Simulation summary

(110) MnP-type WP surface (Pnma), slab thickness = 7.0 Å | HSE | calculated band gap: 0.00 eV [experiment: bulk WP (B31, Pnma): band gap 0 eV (a metal, no gap)]
K2HgTe2 (C2/m) | HSE | calculated band gap: 2.28 eV